DFT results

Crystal, Space group, Functional, Result
Ti-Ta-Nb compound Ti₂TaNb, "Cmcm, orthorhombic", r²SCAN, avg. Bader charge (Ti) 0.70 e; avg. Bader charge (Ta) -0.83 e; avg. Bader charge (Nb) -0.58 e
CsLaMgI6, P312, r²SCAN+rVV10, avg. Bader charge (Cs) 0.84 e; avg. Bader charge (La) 1.90 e; avg. Bader charge (Mg) 1.68 e; avg. Bader charge (I) -0.74 e
PZT 60/40, "Cmm2, orthorhombic", r²SCAN, avg. Bader charge (Pb) 1.40 e; avg. Bader charge (Zr) 2.64 e; avg. Bader charge (Ti) 2.30 e; avg. Bader charge (O) -1.30 e
C16H12F4N2O3S, P-1, r²SCAN+rVV10, avg. Bader charge (C) 0.39 e; avg. Bader charge (H) 0.20 e; avg. Bader charge (O) -1.21 e; avg. Bader charge (N) -1.27 e; avg. Bader charge (S) 0.30 e; avg. Bader charge (F) -0.68 e